Relaxed structures from a DFT study of interstitial O near the interface of SiO2 on Si(111)

They can include metastable forms and reference structures, such as a clean host or a free molecule. Learned potentials proposed many of the starting structures, and made any amorphous part.

A periodic cell (H6O86Si182, charge -2), relaxed in r2SCAN:
274
Lattice="11.5491 0 0 0 13.3358 0 -0.2515 0.7446 30.4363" pbc="T T T"
Si 7.601 0.279 0.546
Si 9.484 3.602 0.525
Si 9.647 10.327 0.642
Si 5.7 10.394 0.622
Si 11.498 0.295 0.681
Si 0.029 6.863 0.737
Si 3.737 6.906 0.744
Si 1.883 10.301 0.684
Si 3.798 0.433 0.755
Si 1.945 3.495 0.777
Si 5.672 3.626 0.849
Si 7.608 6.841 0.825
Si 7.647 9.18 1.286
Si 7.625 2.479 1.436
Si 11.439 2.528 1.407
Si 11.523 9.138 1.433
Si 3.814 9.177 1.402
Si 1.889 12.537 1.439
Si 9.54 12.542 1.415
Si 9.598 5.789 1.464
Si 5.703 12.57 1.469
Si 1.889 5.737 1.561
Si 5.654 5.836 1.604
Si 3.813 2.525 1.766
Si 7.642 9.178 3.7
Si 7.644 2.497 3.804
Si 11.468 2.511 3.79
Si 9.586 5.81 3.821
Si 3.804 9.172 3.779
Si 11.498 9.153 3.792
Si 1.873 12.512 3.803
Si 5.703 12.524 3.821
Si 9.56 12.515 3.777
Si 1.874 5.794 3.896
Si 5.692 5.847 3.926
Si 3.796 2.506 4.049
Si 1.823 1.382 4.644
Si 9.559 1.39 4.604
Si 7.645 4.719 4.609
Si 11.483 4.704 4.649
Si 1.877 8.051 4.586
Si 5.731 8.093 4.606
Si 9.551 8.057 4.56
Si 3.786 11.391 4.604
Si 7.637 11.387 4.559
Si 11.483 11.392 4.565
Si 5.746 1.38 4.673
Si 3.788 4.737 4.739
Si 1.87 8.055 6.943
Si 9.557 8.06 6.938
Si 7.64 11.385 6.929
Si 11.479 11.392 6.93
Si 1.834 1.38 7
Si 5.731 1.38 7.009
Si 9.558 1.393 6.964
Si 7.647 4.733 6.962
Si 11.486 4.716 6.993
Si 5.725 8.082 6.971
Si 3.783 11.39 6.968
Si 3.789 4.734 7.057
Si -0.062 6.952 7.738
Si 1.843 10.274 7.729
Si 9.56 10.281 7.737
Si 3.781 0.278 7.767
Si 7.647 0.259 7.759
Si 11.458 0.264 7.772
Si 1.853 3.606 7.788
Si 5.734 3.614 7.761
Si 9.553 3.616 7.762
Si 3.793 6.968 7.77
Si 7.639 6.954 7.765
Si 5.717 10.298 7.764
Si 3.781 0.283 10.133
Si 7.636 0.266 10.11
Si 11.453 0.269 10.129
Si 1.859 3.612 10.133
Si 5.74 3.618 10.098
Si 9.555 3.629 10.109
Si -0.055 6.949 10.102
Si 3.788 6.954 10.119
Si 7.64 6.955 10.137
Si 1.833 10.263 10.081
Si 5.716 10.297 10.124
Si 9.561 10.289 10.105
Si -0.087 2.508 10.885
Si 3.812 2.532 10.883
Si 7.647 2.489 10.887
Si 1.865 5.834 10.918
Si 5.703 5.827 10.907
Si 9.577 5.852 10.915
Si -0.088 9.157 10.919
Si 3.77 9.182 10.865
Si 7.646 9.187 10.913
Si 1.838 12.477 10.86
Si 5.71 12.514 10.932
Si 9.529 12.499 10.945
Si -0.081 2.513 13.225
Si 7.659 2.493 13.232
Si 3.831 2.56 13.229
Si 3.759 9.179 13.201
Si 1.823 12.46 13.197
Si 1.874 5.829 13.286
Si 5.696 5.815 13.266
Si 9.598 5.857 13.281
Si -0.107 9.145 13.292
Si 7.65 9.19 13.274
Si 5.702 12.525 13.3
Si 9.499 12.513 13.316
Si 1.89 1.388 13.796
Si 5.697 8.069 13.921
Si 7.666 4.721 13.963
Si 1.857 8.06 14.034
Si 3.756 11.386 14.002
Si 11.419 11.379 14.028
Si 5.727 1.437 14.061
Si 9.566 1.418 14.1
Si -0.042 4.707 14.091
Si 3.775 4.743 14.183
Si 9.517 8.051 14.174
Si 7.585 11.383 14.169
Si 1.925 1.346 16.066
Si 5.69 8.067 16.228
Si 7.699 4.702 16.283
Si 3.713 11.379 16.341
Si 5.731 1.465 16.421
Si 1.859 8.07 16.383
Si 11.342 11.371 16.372
Si 9.587 1.451 16.483
Si 0.01 4.691 16.466
Si 3.775 4.747 16.628
Si 9.49 8.005 16.594
Si 7.527 11.365 16.579
Si 0.034 13.627 16.96
Si 3.795 13.616 17.002
Si 1.737 10.311 17.081
Si 1.878 3.387 17.194
Si 5.81 3.712 17.231
Si -0.028 6.935 17.199
Si 7.453 6.851 17.162
Si 3.83 7.079 17.249
Si 5.529 10.189 17.215
Si 7.628 13.662 17.192
Si 9.598 3.71 17.298
Si 9.459 10.25 17.362
H 3.715 13.648 18.478
O 0.463 13.714 18.532
O 1.801 2.746 18.724
O 6.907 6.59 18.709
O 1.594 10.345 18.705
O 7.553 0.516 18.814
O 6.118 4.019 18.83
O 4.082 7.496 18.837
O 5.193 9.905 18.815
O 9.633 3.95 18.934
O 9.474 10.246 19.015
Si 1.248 1.418 19.511
Si 0.169 6.849 19.536
Si 6.524 5.342 19.712
Si 4.506 8.771 19.787
H 1.203 5.864 19.935
O 10.249 6.314 20.043
O 0.59 8.324 20.1
Si 1.591 9.607 20.142
O 2.355 13.797 20.21
Si 9.477 4.887 20.275
Si 8.036 13.436 20.291
O 7.873 11.825 20.419
O 0.111 1.914 20.523
O 7.893 5.086 20.529
O 3.125 9.24 20.474
Si 8.855 10.533 20.498
O 9.564 13.829 20.523
O 5.281 5.684 20.67
O 5.533 8.523 20.998
O 8.009 9.272 21.032
O 1.101 10.678 21.219
O 4.65 0.902 21.349
O 7.211 0.96 21.351
Si 10.767 0.974 21.479
O 10.049 10.819 21.529
Si 3.054 0.936 21.605
O 10.073 4.222 21.588
O 2.374 2.338 21.834
Si 6.762 8.87 21.998
O -0.032 12.963 21.953
Si -0.078 11.356 22.071
O 3.79 4.11 22.217
Si 4.724 5.392 22.193
Si 5.934 0.735 22.302
H 0.72 5.897 22.604
O 10.41 1.916 22.739
Si 10.81 3.505 22.847
O 0.807 3.86 22.777
O 3.873 6.647 22.831
O 1.219 6.708 22.767
O 7.127 7.577 22.881
O 6.03 12.57 22.852
O 2.761 13.365 22.929
O 6.109 5.164 23.015
O 6.46 10.057 23.041
Si 2.454 3.507 23.091
O 5.939 1.784 23.5
O 0.105 10.928 23.598
Si 2.503 6.351 23.721
Si 6.852 6.317 23.858
Si 6.209 11.391 23.912
O 10.219 4.073 24.242
O 2.521 4.825 24.187
O 2.693 2.354 24.285
Si 2.414 0.783 24.35
O 8.271 5.841 24.465
O 7.76 3.304 24.605
O 0.859 13.852 24.701
O 4.858 11.232 24.76
Si 6.475 2.366 24.902
O 7.42 11.717 24.943
H 9.962 13.249 24.854
Si 8.841 4.417 25.003
O 2.374 7.288 25.05
Si 0.78 10.695 25.04
O 5.826 6.641 25.071
O 2.367 10.957 25.055
O 0.558 9.163 25.447
O 5.248 3.227 25.533
O 3.359 13.377 25.455
Si 3.624 11.79 25.618
Si 11.216 13.25 25.607
O 6.91 1.261 25.959
Si 1.435 7.999 26.133
O 0.086 11.737 26.061
O 9.093 4.529 26.606
Si 7.593 11.68 26.562
Si 5.814 6.454 26.666
O 9.019 10.937 26.841
O 11.038 0.782 26.941
O 0.328 7.092 26.932
Si 5.237 3.514 27.123
O 7.045 7.386 27.132
O 6.41 10.71 27.118
O 4.402 6.965 27.232
O 3.912 11.514 27.195
O 5.995 4.96 27.253
O 2.383 8.604 27.314
O 7.585 12.98 27.474
Si 7.25 1.279 27.672
O 8.623 2.193 27.69
O 3.736 3.597 27.719
O 1.657 1.978 27.839
Si 9.373 3.581 27.893
O 6.001 2.38 27.957
O 10.955 3.23 27.982
O 10.766 9.291 27.984
Si 5.094 10.783 28.024
Si 0.073 1.763 28.054
O 9.466 6.999 28.091
Si 10.938 7.673 28.112
Si 3.671 8.069 28.121
Si 9.453 10.212 28.202
Si 8.006 7.645 28.368
O 4.674 9.283 28.428
Si 2.75 2.798 28.695
O 8.248 9.216 28.663
O 9.037 4.323 29.321
O 7.267 0.951 29.405
O 9.634 11.229 29.446
O -0.225 1.06 29.484
O 5.351 11.503 29.451
O 3.502 1.675 29.617
O 1.99 3.914 29.623
O 0.041 7.382 29.562
O 3.287 7.446 29.561
H 1.619 11.046 29.628
O 7.254 7.096 29.683
H 5.259 4.412 29.812

A periodic cell (H6O86Si182, charge -2), relaxed in r2SCAN:
274
Lattice="11.5491 0 0 0 13.3358 0 -0.2515 0.7446 30.4363" pbc="T T T"
Si 7.608 0.203 0.601
Si 9.576 3.632 0.556
Si 11.495 0.265 0.683
Si 1.992 3.446 0.716
Si 0.025 6.883 0.693
Si 3.766 6.918 0.66
Si 1.875 10.277 0.709
Si 5.625 10.341 0.668
Si 9.62 10.28 0.661
Si 3.817 0.393 0.769
Si 5.697 3.593 0.8
Si 7.627 6.843 0.79
Si 7.615 9.163 1.302
Si 7.671 2.46 1.367
Si 11.49 2.499 1.414
Si 1.909 5.718 1.444
Si 1.892 12.515 1.446
Si 9.557 12.494 1.444
Si 5.669 5.816 1.54
Si 9.612 5.808 1.48
Si 3.776 9.136 1.477
Si 11.512 9.126 1.461
Si 5.697 12.521 1.51
Si 3.847 2.501 1.749
Si 7.633 9.155 3.715
Si 7.663 2.466 3.76
Si 11.494 2.486 3.793
Si 1.887 5.773 3.815
Si 9.595 5.805 3.829
Si 3.791 9.14 3.83
Si 11.494 9.134 3.815
Si 1.875 12.491 3.813
Si 9.562 12.486 3.803
Si 5.696 5.82 3.877
Si 5.708 12.493 3.858
Si 3.811 2.484 4.035
Si 9.572 1.37 4.597
Si 7.649 4.692 4.58
Si 11.503 4.691 4.625
Si 1.866 8.009 4.595
Si 9.547 8.043 4.582
Si 5.729 8.054 4.609
Si 3.781 11.367 4.628
Si 7.64 11.357 4.587
Si 11.489 11.369 4.589
Si 1.842 1.36 4.654
Si 5.762 1.364 4.668
Si 3.79 4.721 4.709
Si 7.648 4.701 6.944
Si 1.845 1.356 7.01
Si 5.742 1.358 7.011
Si 9.566 1.367 6.961
Si -0.051 4.698 6.978
Si 3.791 4.712 7.039
Si 1.867 8.021 6.952
Si 5.724 8.047 6.971
Si 9.556 8.039 6.957
Si 3.783 11.365 6.989
Si 7.645 11.355 6.955
Si 11.483 11.367 6.953
Si 9.562 3.592 7.747
Si 1.845 10.242 7.748
Si 7.656 0.234 7.769
Si 11.466 0.241 7.783
Si 3.79 0.256 7.781
Si 1.858 3.586 7.788
Si 5.735 3.592 7.763
Si -0.062 6.927 7.752
Si 3.792 6.939 7.775
Si 7.636 6.921 7.763
Si 5.716 10.262 7.771
Si 9.565 10.256 7.767
Si 3.786 0.258 10.149
Si 1.858 3.589 10.136
Si 5.742 3.591 10.108
Si 9.561 3.599 10.1
Si -0.051 6.927 10.117
Si 3.789 6.926 10.125
Si 7.634 6.924 10.134
Si 1.835 10.234 10.106
Si 5.714 10.258 10.132
Si 9.565 10.26 10.137
Si 7.643 13.57 10.122
Si 11.458 13.576 10.143
Si -0.085 2.477 10.896
Si 3.808 2.509 10.893
Si 7.657 2.458 10.893
Si 1.869 5.809 10.929
Si 5.701 5.801 10.92
Si 9.573 5.824 10.897
Si 3.771 9.149 10.89
Si 7.643 9.152 10.926
Si 1.843 12.452 10.886
Si 5.714 12.475 10.934
Si -0.083 9.131 10.959
Si 9.536 12.472 10.973
Si -0.083 2.48 13.243
Si 3.823 2.538 13.241
Si 7.672 2.455 13.244
Si 9.589 5.832 13.249
Si 3.759 9.144 13.234
Si 1.831 12.437 13.231
Si 1.879 5.804 13.298
Si 5.693 5.789 13.282
Si -0.101 9.119 13.342
Si 7.645 9.152 13.29
Si 5.707 12.476 13.299
Si 9.508 12.482 13.349
Si 1.89 1.366 13.843
Si 7.672 4.69 13.947
Si 5.72 1.392 14.023
Si 5.695 8.037 13.964
Si 3.763 11.352 14.035
Si -0.059 4.693 14.057
Si 1.863 8.023 14.085
Si -0.117 11.361 14.082
Si 9.575 1.381 14.151
Si 3.777 4.721 14.21
Si 9.51 8.006 14.181
Si 7.589 11.343 14.187
Si 1.927 1.347 16.123
Si 7.696 4.652 16.258
Si 5.682 8.039 16.28
Si 5.716 1.394 16.362
Si -0.036 4.702 16.412
Si 1.863 8.018 16.444
Si 3.722 11.339 16.381
Si 11.366 11.354 16.439
Si 9.601 1.403 16.556
Si 9.462 7.939 16.596
Si 7.536 11.317 16.6
Si 3.784 4.73 16.666
Si 3.79 13.582 17.035
Si 1.752 10.262 17.122
Si 0.076 13.613 17.077
Si 1.817 3.449 17.162
Si 5.816 3.615 17.167
Si 7.415 6.769 17.195
Si -0.054 6.907 17.234
Si 7.6 13.616 17.181
Si 9.595 3.676 17.304
Si 3.848 7.057 17.347
Si 5.54 10.156 17.284
Si 9.473 10.179 17.349
H 3.739 13.632 18.514
O 0.611 13.76 18.632
O 1.536 2.983 18.728
O 6.826 6.421 18.709
O 1.637 10.304 18.749
O 6.228 3.8 18.752
O 7.376 13.786 18.794
O 9.665 3.921 18.936
O 4.13 7.48 18.928
O 5.219 9.877 18.885
O 9.52 10.075 18.994
Si 1.205 1.623 19.561
Si 0.149 6.789 19.581
Si 6.483 5.127 19.684
H 1.191 5.804 19.941
Si 4.558 8.753 19.9
O 10.227 6.259 20.099
O 0.606 8.271 20.113
Si 1.609 9.553 20.18
O 7.862 11.673 20.25
Si 7.996 13.284 20.194
O 9.557 13.69 20.248
O 2.536 1.101 20.294
Si 9.456 4.821 20.301
Si 8.848 10.399 20.446
O 7.86 4.954 20.513
O 5.125 5.239 20.548
O 3.141 9.207 20.545
O 0.06 1.915 20.643
O 8.026 9.157 21.025
O 5.566 8.543 21.129
O 1.083 10.627 21.246
O 7.267 0.688 21.384
Si 10.603 0.873 21.371
O 4.783 1.373 21.534
O 10.016 10.762 21.484
O 10.064 4.149 21.609
Si 3.198 1.485 21.721
O -0.118 12.922 21.886
Si -0.134 11.316 22.039
O 2.697 2.968 22.14
Si 6.836 8.918 22.138
Si 4.922 5.455 22.184
Si 6.067 0.945 22.425
O 3.534 6.291 22.51
O 6.148 6.423 22.469
O 9.894 1.707 22.555
O 1.01 6.776 22.643
O 6.449 10.372 22.787
Si 10.346 3.244 22.927
O 2.686 13.774 22.857
O 5.026 4.098 23.016
H 0.206 7.01 23.115
O 5.732 12.867 23.126
O 0.374 3.167 23.175
O 7.439 8.065 23.379
O 6.504 2.038 23.476
Si 1.916 3.342 23.526
Si 2.287 6.296 23.541
O 7.346 4.674 23.602
O 0.008 10.919 23.582
Si 7.089 6.441 23.856
Si 6.128 11.506 23.871
O 2.157 4.801 24.107
Si 6.19 3.508 24.161
O 9.725 3.821 24.257
Si 2.298 0.715 24.412
O 2.356 2.296 24.677
O 0.779 13.586 24.654
O 4.861 11.091 24.791
O 8.424 6.213 24.874
O 2.289 7.183 24.918
O 2.32 10.896 24.95
O 7.38 11.78 24.879
H 9.878 13.125 24.911
O 5.815 6.393 24.976
Si 0.73 10.63 24.987
Si 8.507 4.547 25.098
O 4.957 3.287 25.307
O 0.544 9.076 25.313
O 3.343 13.267 25.359
O 7.344 3.429 25.485
Si 3.58 11.682 25.566
Si 11.141 13.104 25.641
Si 1.443 7.958 26.05
O 0.044 11.596 26.09
Si 7.579 12.011 26.463
Si 5.763 6.321 26.573
O 9.229 4.603 26.652
O 11.023 0.708 26.937
Si 5.235 3.413 26.877
O 0.336 7.139 26.932
O 8.97 11.306 26.914
O 7.611 13.571 26.854
O 4.339 6.87 27.119
O 6.925 7.308 27.099
O 2.451 8.62 27.146
O 3.783 11.466 27.164
O 5.894 4.861 27.26
O 6.395 11.291 27.279
O 5.989 2.188 27.637
O 3.774 3.383 27.631
O 10.653 9.385 27.817
Si 7.35 1.407 27.936
O 1.674 1.797 27.895
Si 9.5 3.723 27.929
Si 3.758 8.097 27.947
O 11.033 3.172 27.971
O 9.418 7.093 28.015
Si 10.876 7.775 28.027
Si 5.035 10.861 27.991
Si 0.075 1.68 28.06
O 8.609 2.379 28.052
O 4.87 9.261 28.059
Si 9.35 10.304 28.114
Si 7.936 7.695 28.244
O 8.102 9.304 28.386
Si 2.806 2.663 28.659
O 9.296 4.516 29.362
O 7.215 14.053 29.422
O 11.254 0.989 29.485
O -0.035 7.557 29.502
O 3.383 7.648 29.461
O 9.557 11.173 29.466
O 5.077 11.395 29.516
O 3.582 1.58 29.619
O 2.063 3.808 29.58
O 7.285 7.197 29.636
H 1.63 10.998 29.654
H 5.266 4.347 29.761

A periodic cell (H6O86Si182, charge -2), relaxed in r2SCAN:
274
Lattice="11.5491 0 0 0 13.3358 0 -0.2515 0.7446 30.4363" pbc="T T T"
Si 7.601 0.143 0.533
Si 9.497 3.599 0.519
Si 11.412 0.273 0.696
Si 1.943 3.44 0.736
Si 0.033 6.89 0.747
Si 3.751 6.929 0.743
Si 1.847 10.274 0.731
Si 9.587 10.274 0.675
Si 5.603 10.363 0.69
Si 3.783 0.382 0.76
Si 5.682 3.588 0.808
Si 7.612 6.851 0.865
Si 7.584 9.175 1.337
Si 7.632 2.408 1.366
Si 11.433 2.507 1.42
Si 1.841 12.529 1.42
Si 1.897 5.706 1.493
Si 9.607 5.783 1.467
Si 11.483 9.132 1.489
Si 3.757 9.155 1.514
Si 5.678 12.544 1.515
Si 9.515 12.48 1.49
Si 5.652 5.803 1.582
Si 3.817 2.495 1.734
Si 7.612 9.159 3.742
Si 7.639 2.462 3.756
Si 11.459 2.488 3.802
Si 9.581 5.79 3.827
Si 11.475 9.135 3.84
Si 1.843 12.491 3.8
Si 9.554 12.466 3.832
Si 1.871 5.765 3.855
Si 5.681 5.812 3.912
Si 3.77 9.148 3.861
Si 5.669 12.489 3.858
Si 3.789 2.478 4.027
Si 1.816 1.359 4.647
Si 9.544 1.361 4.602
Si 7.637 4.68 4.595
Si 11.482 4.686 4.646
Si 1.847 8.009 4.614
Si 9.527 8.032 4.585
Si 5.709 8.054 4.627
Si 3.75 11.377 4.644
Si 7.612 11.364 4.598
Si 11.476 11.366 4.619
Si 5.74 1.359 4.668
Si 3.776 4.707 4.728
Si 1.829 1.355 7.009
Si 5.724 1.36 7.012
Si 9.549 1.365 6.965
Si 7.638 4.703 6.958
Si 11.482 4.697 6.995
Si 1.853 8.023 6.97
Si 5.711 8.05 6.986
Si 9.541 8.035 6.962
Si 3.76 11.37 7.002
Si 7.626 11.357 6.961
Si 11.477 11.363 6.975
Si 3.779 4.706 7.055
Si 7.638 0.236 7.774
Si 11.452 0.242 7.789
Si 3.775 0.26 7.79
Si 1.845 3.582 7.794
Si 5.725 3.59 7.773
Si 9.548 3.587 7.759
Si 3.781 6.938 7.783
Si 7.623 6.923 7.776
Si 11.473 6.927 7.762
Si 1.835 10.241 7.771
Si 5.698 10.269 7.778
Si 9.549 10.255 7.768
Si 1.852 3.59 10.141
Si 5.732 3.594 10.118
Si 9.553 3.596 10.108
Si -0.061 6.932 10.124
Si 3.784 6.931 10.131
Si 7.625 6.931 10.145
Si 1.832 10.238 10.122
Si 5.705 10.268 10.137
Si 9.555 10.262 10.137
Si 7.633 13.575 10.127
Si 11.451 13.579 10.149
Si 3.779 0.263 10.159
Si -0.088 2.48 10.901
Si 3.799 2.512 10.906
Si 7.646 2.462 10.901
Si 1.864 5.814 10.925
Si 5.693 5.804 10.928
Si 9.564 5.822 10.895
Si 3.769 9.154 10.898
Si 7.632 9.162 10.933
Si 1.837 12.459 10.897
Si 5.709 12.482 10.949
Si -0.089 9.138 10.959
Si 9.526 12.473 10.972
Si -0.078 2.486 13.245
Si 7.663 2.462 13.249
Si 9.585 5.827 13.242
Si 3.767 9.155 13.237
Si 1.831 12.446 13.243
Si 3.816 2.542 13.255
Si 1.881 5.817 13.289
Si 5.689 5.796 13.29
Si -0.098 9.131 13.337
Si 7.641 9.17 13.297
Si 5.712 12.486 13.319
Si 9.502 12.485 13.348
Si 1.886 1.37 13.872
Si 5.715 1.404 14.042
Si -0.05 4.704 14.044
Si 7.665 4.695 13.957
Si 5.697 8.045 13.974
Si 3.767 11.362 14.043
Si 9.574 1.388 14.129
Si 1.869 8.037 14.072
Si 9.512 8.007 14.141
Si 11.429 11.373 14.084
Si 3.769 4.728 14.211
Si 7.593 11.354 14.224
Si 1.927 1.349 16.158
Si 7.694 4.665 16.271
Si 5.694 8.05 16.291
Si 5.713 1.423 16.386
Si -0.013 4.721 16.394
Si 1.884 8.045 16.426
Si 3.741 11.354 16.389
Si 11.374 11.369 16.442
Si 9.607 1.42 16.519
Si 9.479 7.936 16.531
Si 3.77 4.739 16.665
Si 7.563 11.338 16.657
Si 1.766 10.286 17.114
Si 0.06 13.629 17.096
Si 3.799 13.591 17.062
Si 1.81 3.452 17.191
Si 5.803 3.652 17.192
Si 7.446 6.794 17.187
Si -0.035 6.938 17.194
Si 7.611 13.664 17.192
Si 9.62 3.691 17.259
Si 3.852 7.063 17.341
Si 9.509 10.141 17.33
Si 5.556 10.168 17.299
H 3.748 13.627 18.542
O 0.504 0.466 18.681
O 6.907 6.48 18.731
O 1.629 10.334 18.742
O 7.436 0.604 18.807
O 1.51 2.99 18.762
O 6.149 3.891 18.79
O 9.749 3.929 18.891
O 4.124 7.467 18.938
O 5.217 9.875 18.902
O 9.615 9.847 18.964
Si 0.163 6.855 19.531
Si 1.169 1.635 19.598
Si 6.555 5.19 19.699
H 1.209 5.878 19.909
Si 4.521 8.755 19.889
O 8.128 11.698 19.875
O 10.245 6.307 20.046
O 0.583 8.322 20.138
Si 8.032 13.283 20.148
Si 9.53 4.844 20.231
Si 1.593 9.603 20.178
O 2.498 1.074 20.308
Si 8.937 10.382 20.342
O 9.479 0.575 20.443
O 7.943 4.921 20.475
O 3.117 9.224 20.539
O 5.323 5.404 20.708
O 0.106 1.937 20.762
O 7.939 9.326 21.024
O 5.511 8.553 21.157
O 1.1 10.709 21.234
O 10.048 10.74 21.436
O 7.092 13.519 21.387
Si 10.61 0.961 21.523
O 4.736 1.232 21.519
O 10.168 4.188 21.531
Si 3.167 1.417 21.741
O 11.343 12.935 21.986
Si 6.683 9.258 22.059
Si -0.139 11.324 22.057
O 2.766 2.923 22.189
Si 6.062 0.897 22.38
Si 5.265 5.492 22.354
O 6.24 10.749 22.535
O 6.651 6.286 22.636
O 1.421 6.784 22.619
O 10.051 1.862 22.749
O 3.976 6.438 22.78
Si 10.466 3.438 22.924
O 2.611 13.743 22.889
O 6.716 2.19 22.999
H 0.605 7.089 23.023
O 5.265 4.108 23.104
O 0.474 3.524 23.228
O 7.107 8.555 23.464
O 5.693 13.136 23.503
Si 2.031 3.395 23.564
Si 2.609 6.324 23.639
O -0.004 10.835 23.574
Si 6.053 11.62 23.895
Si 7.056 7.012 24.011
O 9.748 4.19 24.137
O 2.511 4.798 24.134
Si 6.258 3.186 24.248
Si 2.215 0.692 24.445
O 7.192 4.511 24.576
O 8.509 6.56 24.641
O 2.259 2.277 24.705
O 0.696 13.565 24.677
O 4.799 11.098 24.768
O 7.369 11.571 24.839
H 9.821 13.019 24.898
Si 8.653 4.953 25.036
O 2.397 7.154 25.031
Si 0.712 10.568 24.992
O 2.293 10.861 24.961
O 5.818 6.811 25.067
O 4.896 2.98 25.202
O 7.276 2.254 25.339
O 0.575 9.003 25.318
O 3.246 13.246 25.409
Si 3.536 11.665 25.594
Si 11.067 13.031 25.657
Si 1.483 7.927 26.112
O 0.01 11.53 26.083
Si 7.572 11.9 26.423
O 9.062 4.733 26.594
Si 5.731 6.28 26.601
O 7.61 13.452 26.712
Si 7.284 1.687 26.83
Si 4.986 3.257 26.784
O 5.729 4.708 26.938
O 8.965 11.21 26.889
O 0.367 7.1 26.978
O 10.914 13.961 26.953
O 7.063 6.946 27.204
O 2.471 8.6 27.211
O 3.773 11.421 27.176
O 4.372 6.815 27.277
O 6.385 11.213 27.256
O 5.846 2.088 27.5
O 3.567 3.328 27.55
O 8.43 2.421 27.71
O 10.882 3.163 27.787
Si 9.351 3.713 27.83
O 10.653 9.33 27.818
O 1.513 1.775 27.924
Si -0.09 1.671 28.041
Si 3.77 8.086 28.036
Si 5.038 10.836 28.01
Si 10.931 7.747 28.099
O 4.901 9.227 28.071
Si 9.326 10.227 28.108
O 9.495 7.011 28.153
Si 7.985 7.575 28.324
O 8.088 9.188 28.291
Si 2.658 2.634 28.671
O 9.162 4.406 29.303
O 11.062 1.091 29.496
O 3.371 7.672 29.54
O 9.509 11.065 29.472
O 5.049 11.359 29.528
O 7.309 13.883 29.454
O 3.483 1.582 29.605
O 1.968 3.816 29.577
O 0.054 7.583 29.556
O 7.276 7.187 29.71
H 1.607 10.962 29.675
H 5.247 4.37 29.766
